Compound  Space group  Case  Functional  Result
ordered Ga0.625Al0.375P0.125Sb0.875  Pmm2  -  vdW-DF2  calculated Eg (direct) 0.156 eV
Co5PdAl6  Cmmm  +1% [010] uniaxial strain  PET-OMat-S (machine-learned potential)  strain energy 0.596 meV atom⁻¹; uniaxial normal stress (compression negative) 1.646 GPa
WC-type ruthenium monoboride  -  +1.6% strain along [11-20], no Poisson relaxation  r2SCAN  average nearest-neighbour interatomic distance 2.184 angstrom; shortest B nearest-neighbour distance 2.184 angstrom; distance from B to its farthest first-shell neighbor 2.193 angstrom
Ti3Sn  Cmcm  -  PBEsol  electronic density of states near the Fermi level (within about 0.2 eV) 0.953 states/eV per atom